Calculated properties

Q: What does HSE06@PBE give for CaZn3O4 (I-42m, No. 121) (+1% uniaxial strain along [100])?
A: The calculated lowest direct bandgap is 3.140 eV.